First-principles data

compound	space group	case	functional	remark	result
Li2AuGa	F-43m	-	TASK	not checked against measurements	Sharvin conductance per unit area through the (001) plane 0.842 ×10¹⁵ S/m²; Sharvin conductance per unit area through the (110) plane 0.819 ×10¹⁵ S/m²; Sharvin conductance per unit area through the (111) plane 0.834 ×10¹⁵ S/m²; orientation-averaged ballistic conductance per unit area 0.830 ×10¹⁵ S/m²
reaction CF3C(O)2CHC(CF3)O* → hfac* + O* on Ir(111)	-	hfac: hexafluoroacetylacetonate	harmonic transition-state theory on r2SCAN+rVV10//rev-vdW-DF2	the same calculation in rev-vdW-DF2 missed its lab check on barriers	base-10 logarithm of the forward reaction rate constant in s⁻¹ at 200 °C 5.6; base-10 logarithm of the forward reaction rate constant in s⁻¹ at 300 °C 6.9; base-10 logarithm of the forward reaction rate constant in s⁻¹ at 400 °C 7.8; log10 of the backward rate constant in site⁻¹ s⁻¹ at 300 °C and unit coverages 4.1
the aqueous reaction Cl2 + In(OH)2(AsH2)(H2O) → AsH2Cl + InCl(OH)2(H2O)	-	undissociated molecules at 1 mol/L in pure water, no explicit solvent	DLPNO-CCSD(T)/CBS//B3LYP-D4 plus ωB97M-V/SMD solvation	checked against only a few measurements	Gibbs free energy of reaction at 25 °C -259.7 kJ mol⁻¹
ZrN	Fm-3m	Li migration by the vacancy mechanism, on Zr's site, paired with a vacancy of Zr	r²SCAN	-	QTAIM charge of Li in the ground-state configuration 0.90 e; Li magnetic moment in the lowest-energy configuration 0.0 Bohr magnetons; relaxation volume in the lowest-energy state -6.4 Å³; shortest Li-N distance in the lowest-energy state 2.30 Å
bare (-111)-oriented monoclinic HfO2 surface	-	one impact of a neutral 15 eV Ar atom, incident along the normal, aimed at a point 0.1 Å from the highest Hf atom, on a line that passes 1.69 Å from O at the top and 0.10 Å from Hf 0.9 Å below the top, slab at 0 K	r2SCAN molecular dynamics	one trajectory, not a mean	residual kinetic energy of the retained atoms when the run ends at 154 fs 2.58 eV; potential energy change at the end of the simulation (154 fs) 5.18 eV; dissipated energy E_diss from damping that mimics the surrounding solid (end of run, 154 fs) 0.19 eV
isolated system of one neutral chromium atom and one neutral germanium atom	-	lowest electronic state found, relative to the separate atoms	scalar-relativistic r2SCAN	not checked against measurements	pair potential V(r) at r = 1.2 Å 39.77 eV; pair potential V(r) at r = 1.3 Å 24.68 eV; pair potential V(r) at r = 1.4 Å 15.20 eV; pair potential V(r) at r = 1.5 Å 9.128 eV; pair potential V(r) at r = 1.6 Å 5.190 eV; pair potential V(r) at r = 1.8 Å 0.986 eV
perovskite cell of 8 CaTiO3 units with co-substitution of 3 Ca by Y and 3 Ti by Al	-	one quasi-random cell, stress-free	DFT-LDA	not checked against measurements; the perovskite cell's tilts and polarity may come from its cation order	E_form from 0.625 perovskite-type CaTiO3 and 0.375 perovskite-type YAlO3 42.2 meV per formula unit
single Ni atom on freestanding pristine graphene	-	-	RPBE on r2SCAN+rVV10 geometries	not checked against measurements	penetration barrier through the sheet from the landing site 7.92 eV